Simulation summary

Crystal	Symmetry	Case	measured	Functional	Calculated bandgap [eV]
ordered In₀.₄Al₀.₆As₀.₆Sb₀.₄	Imm2, #44	-	-	mBEEF	0.8
Zn₃Pd₃Sc₄Mg₂	Imm2, #44	-	-	r2SCAN meta-GGA	0.0
YOBr	R-3m	-	-	optPBE-vdW	3.6
CuNiRu	P4mm, #99	-	-	HISS	0.0
Ag₂Nb	P6/mmm, #191	at a pressure of 12 GPa	-	MS0	0.0
Au₈FeMnSc₂	I4/mmm, #139	-	-	rVV10	0.0
ordered Ga₀.₂Al₀.₈N	I4/m, #87	at a pressure of 4 GPa	-	DFT (PBEsol)	3.4
ordered WTe₁.₅Se₀.₅	Cm, #8	-	-	optB88-vdW	0.8
alpha-W2C	P-3m1	-	W2C (hexagonal): band gap 0 eV (a metal, no gap)	HSE06 hybrid DFT	0.0
Mg₃SnSeTe₃	Pmm2, #25	-	-	AM05	0.9
ordered Sc₀.₂₅Ga₀.₂₅Al₀.₅N	P4mm, #99	-	-	optB88-vdW	0.8
PdRuAs	F4̄3m, #216	-	-	HSE06 hybrid DFT	0.0